First-principles data

According to LDA, Ag5 Al2 Ca2 (P4/mmm, no. 123) (remark: doubtful) has a DOS within ~0.2 eV of E$_F$ of 0.450 states/eV per atom.
At the HISS level, Br6 Ge1 Mn2 (C2/m, no. 12) shows a theoretical bandgap energy of 3.97 eV.
At the revTPSS level, In1 Ta8 (I4/mmm, no. 139) shows a DOS within ~0.2 eV of E$_F$ of 1.029 states/eV per atom.
At the EAM (force field) level, Fe7 Ni3 (C2/m, no. 12) (+1% uniaxial strain along [001]) shows a volume of 10.6 Å³/atom.
According to HSE06, ilmenite-type CuVO3 (R-3) (+1.5% uniaxial strain along [0001]) has a theoretical smallest direct gap of 1.492 eV.
According to r2SCAN, Ag3 Al2 Sr1 (P6/mmm, no. 191) (+3% uniaxial strain along [0001], other dimensions held) has a DOS within ~0.2 eV of E$_F$ of 0.435 states/eV per atom and a tension-positive uniaxial stress of 3.575 GPa.
According to SevenNet-l3i5 (machine-learned potential), ordered Hg$_{0.5}$Zn$_{0.5}$S$_{0.5}$Se$_{0.5}$ (Cm, no. 8) has a volume of 25.2 Å³/atom.
According to r2SCAN, Sc2CdGa2 (P4/mbm) has a bulk modulus of 81 GPa.
At the r2SCAN-L level, Nb1 Pt1 (R$\bar{3}$m, no. 166) shows a volume of 16.6 Å³/atom.
According to SCAN, TiMnCrO6 (P312) (remark: not the ground state) has a DOS within ~0.2 eV of E$_F$ of 0.346 states/eV per atom, a spin polarization around the Fermi energy of 100 % and a largest on-site spin moment of 2.680 μ_B.
According to PBEsol, Cd3 Pb1 S4 (Pm, no. 6) has an average electron effective mass of 0.27 m_e.
At the PET-OMat-S (machine-learned potential) level, Al5 Cu1 Rh4 (P4/mmm, no. 123) (-1.2% biaxial strain in the (001) plane) shows a strain energy per atom of 2.777 meV atom⁻¹ and a mean in-plane stress (negative in compression) of -2.803 GPa.
At the RPA@r2SCAN level, Ga1 Ni1 Ta1 (F$\bar{4}$3m, no. 216) shows a heat of formation of -0.35 eV per atom.
According to PET-MAD-S 1.6 (machine-learned potential), In1 K1 Te1 (Cmcm, no. 63) has a bulk modulus of 22 GPa.
At the PBEsol level, Np1 Pt1 (Cmcm, no. 63) (+3% biaxial strain in the (001) plane, other dimensions held) shows a lowest ω$_{opt}$(Γ) (< 0 if imaginary) of 43.60 1/cm.
According to PBEsol, Li2CuSbS4 (Pc) (-1% biaxial strain in the (001) plane) has an optical absorption threshold at 10 per micron of 1.503 eV, a reflectance at 589 nm of 18.89 %, a refractive index at a wavelength of 589 nm of 2.299, an extinction coefficient at 589 nm of 0.673, a refractive index at a wavelength of 193 nm of 2.038 and an extinction coefficient at 193 nm of 1.791.